[DFT-r2SCAN] monoclinic Zn3Si2GeP6 (C2): electron effective mass m* = 0.22 m0
[HISS] 2H-molybdenum ditelluride (P63/mmc), under biaxial strain of -0.75% in the (11-20) plane (remark: doubtful): electron effective mass m* = 0.46 m0
[r2SCAN+D3(BJ)] monoclinic C5H13O3P (P21/c), 1 GPa: electron effective mass m* = 0.66 m0
[DFT-HSE06] LaTaN2O (Fmmm), -0.75% biaxial strain in the (001) plane (remark: doubtful): electron effective mass m* = 0.37 m0
[DFT-PBEsol] tetragonal K3SeO4F (I4/mcm), sheared by +0.75% between the [100] and [001] axes: electron effective mass m* = 0.66 m0
[r2SCAN+D3(BJ)] orthorhombic copper(I) dicyanamide (Cmcm), uniaxially strained by -1% along [001] (remark: doubtful: it relaxed to a cell whose proportions differ from the given one's by over 8%): electron effective mass m* = 0.37 m0
[r2SCAN+rVV10] dry ice (carbon dioxide), uniaxial [110] strain of +3%, laterally clamped: electron effective mass m* = 0.71 m0
[rVV10] triclinic CaAuF5 (P-1) (remark: doubtful): electron effective mass m* = 3.71 m0
[HSE06+D3(BJ)] triclinic C11H15CuCl2N2O2 (P1), keeping the C11H15AuCl2N2O2 lattice (remark: doubtful: the result may have an error that comes from the set-up or the analysis): electron effective mass m* = 8.72 m0
[HSE06+D3(BJ)] hexagonal CsAs4N3O6 (P6/mmm): electron effective mass m* = 0.42 m0
[DFT-r2SCAN] rhombohedral SrCu6F8 (R-3): electron effective mass m* = 1.09 m0
[rVV10] trigonal ordered ZrS0.2Se1.8 (P3m1) (remark: doubtful: the gap is so narrow that the bands may be inverted): electron effective mass m* = 0.49 m0
[DFT (LDA)] rhombohedral Ir4Bi4TeS3 (R3): electron effective mass m* = 0.38 m0
[DFT-r2SCAN] monoclinic sodium pyrosilicate (P2/c), ε_biax = +2% in the (001) plane, all other strains zero: electron effective mass m* = 0.49 m0
[mBJ] trigonal RaSb2O6 (P-31m): electron effective mass m* = 0.55 m0
[DFT-PBEsol] monoclinic Zn3SeTe2 (Cc): electron effective mass m* = 0.08 m0
[rev-vdW-DF2] monoclinic ordered MoTe1.75Se0.25 (Cm), under biaxial strain of -3.6% in the (100) plane (remark: doubtful): electron effective mass m* = 0.41 m0
[DFT-PBEsol] scheelite SrWO4 (I41/a), +1.5% uniaxial strain along [110] (remark: doubtful): electron effective mass m* = 2.89 m0
[rMS-RPBEl] monoclinic Na2ScSbSe4 (P2/m) (remark: doubtful): electron effective mass m* = 0.34 m0
[rVV10] orthorhombic C2Cl2FNS (P212121): electron effective mass m* = 2.63 m0
[DFT-PBEsol] monoclinic CaTiGe2O7 (C2): electron effective mass m* = 2.36 m0
[SCC-DFTB+LJ (tight binding)] triclinic C20H28O4 (P-1) (remark: doubtful): electron effective mass m* = 8.75 m0
[DFT (LDA)] trirutile magnesium tantalate, under biaxial strain of -3% in the (001) plane: electron effective mass m* = 1.26 m0
[rMS-RPBEl] monoclinic CuAgSc2S3Te (Cm), keeping the CuAgAl2S3Te lattice: electron effective mass m* = 0.67 m0
[DFT-PBEsol] K2CdSiSe4 (I-42m): electron effective mass m* = 0.22 m0
[DFT-PBEsol] monoclinic LiCdInSe3 (Cm), under biaxial strain of +1% in the (010) plane: electron effective mass m* = 0.14 m0
[DFT-PBEsol] rhombohedral GeZrO3 (R3m) (remark: doubtful: two programs disagree under PBEsol): electron effective mass m* = 0.83 m0
[PBEsol+SOC] rhombohedral MgZnPbCrO6 (R3) (remark: doubtful): electron effective mass m* = 1.87 m0
[DFT-PBEsol] rhombohedral In3Al4P4As3 (R3m): electron effective mass m* = 0.35 m0
[PBEsol+U] monoclinic Cs2BaZn2Se4 (C2/m): electron effective mass m* = 0.24 m0
[DFT-r2SCAN] vacancy-ordered double perovskite cesium tellurium bromide: electron effective mass m* = 0.46 m0
[LAK] rhombohedral In2AlB2N5 (R3m): electron effective mass m* = 0.28 m0